NiVAsO6 (Cc) by PBEsol → electron effective mass 1.39 m_e
Ba2 Fe1 Nb1 O6 (P4/mmm, no. 123), uniaxial strain ∥ [100]: +1% by PBEsol (remark: not the ground state) → density of states within about 0.2 eV of the Fermi level 0.266 states/eV per atom, spin polarisation near the Fermi level -40.74 %, largest spin moment on one atom 3.321 μB, energy relative to the unstrained cell 0.937 meV/atom, uniaxial stress, positive in tension 2.417 GPa
Cd1 Mg1 S4 Zn2 (Amm2, no. 38), +3.6% equibiaxial strain in (010), other strain components zero by WC → hole mass (harmonic mean over directions) 0.413 m_e
La4TeS3O4 (Cm), -0.5% biaxial strain in the (100) plane by PBE → energy relative to the unstrained cell 0.479 meV/atom, mean in-plane stress, positive in tension -0.636 GPa
cubic perovskite CaTiO3 by PBEsol → density 3.992 g/cm³, mean distance to the nearest neighbour 2.078 Å, lattice constant a 3.838 Å, mean distance from the Ca site to its 12 nearest neighbours 2.714 Å [expt.: a = 3.81 Å (E2_1 (perovskite type)); CaTiO3 (Pnma): density 4.1 g/cm³ (293 K)]
Sc2GaAlN4 (P3m1) by LDA → hole mass (harmonic mean over directions) 3.192 m_e
La1 Na1 O2 (R-3m, no. 166), 10 GPa by revPBE+D3(BJ) → volume 18 Å³/atom
ZrTiNiSi3 (Amm2) by r²SCAN → density of states within about 0.2 eV of the Fermi level 0.685 states/eV per atom
Ga5P3As2 (R3m), +1% uniaxial strain along [0001] by GFN1-xTB (tight binding) → volume 23 Å³/atom
Bi2 Se3, two-dimensional structure by HSE06@PBE → ionization potential 6.3 eV
Ge3Si (C2/m), +2% uniaxial strain along [001] by LDA → energy relative to the unstrained cell 3.682 meV/atom, uniaxial stress, positive in tension 2.740 GPa
ordered Si2.5Sn0.5C2 (R3m, no. 160), 5 GPa by GFN1-xTB (tight binding) → volume 14 Å³/atom
SiGe (Pmm2) by Tersoff (force field) → lowest optical phonon at the zone centre (negative if imaginary) 125.8 cm⁻¹
Ge11 Si3 (Cm, no. 8) by PET-OMAD-S (machine-learned potential) → bulk modulus 69 GPa
CaZnSi2O6 clinopyroxene, sheared by +2.25% between the [100] and [010] axes by PET-OMat-S (machine-learned potential) → energy relative to the unstrained cell 0.793 meV/atom, shear stress 0.957 GPa
HfW3O8 (C2/m) by PBEsol → mean distance from the W site to its 6 nearest neighbours 2.014 Å